{"compound": "CuSr2Ge2O7", "space_group": "No. 113", "system": "(100) surface, slab thickness = 4.1 Å", "method": "PBEsol", "E_surf [J/m2]": 0.81}
{"compound": "Ca-Y-Pt compound CaYPt2", "space_group": "No. 225", "system": "(110) surface, slab thickness = 9.7 Å", "method": "r2SCAN+SOC", "remark": "doubtful: it includes the strain energy of another functional's geometry", "E_surf [J/m2]": 0.99}
{"compound": "Y-Pt-Sn compound YPtSn", "space_group": "No. 189", "system": "(10-10) surface, slab thickness = 19.3 Å", "method": "LDA", "remark": "doubtful: it includes the strain energy of another functional's geometry", "E_surf [J/m2]": 1.53}
{"compound": "InAl3N2P2", "space_group": "P3m1", "system": "(11-20) surface, 5.3 Å film", "method": "PBEsol", "E_surf [J/m2]": 0.56}